Formula, System, Method, Remark, log10 of the relative uptake rate on Mo(110) versus SiO₂ at 250 °C
bare Mo(110) versus amorphous SiO2 with 4.1 OH per nm², "initial uptake of MoO2Br2 after the inhibitor (dimethylamino)trimethylsilane (100 Pa; a layer with a one-molecule gap in each cell wherever it stays), precursor at 10 Pa", transition-state theory on optB88-vdW//r2SCAN+rVV10 (no better than guessing on published processes), "r2SCAN+rVV10 missed its lab check on sticking probabilities; first steps on ideal surfaces, not a film's selectivity; one patch of a glass that a learned potential made; the slab has a lower form; this approach missed its lab check on selectivity; uptake on Mo(110) may be too high", 5.9